- monoclinic Li₂CaHfO₄ (P2/c, No. 13): HSE06 calculated energy gap 6.4 eV
- tetragonal KAgSe (P4/nmm, No. 129): HSE06 calculated energy gap 1.4 eV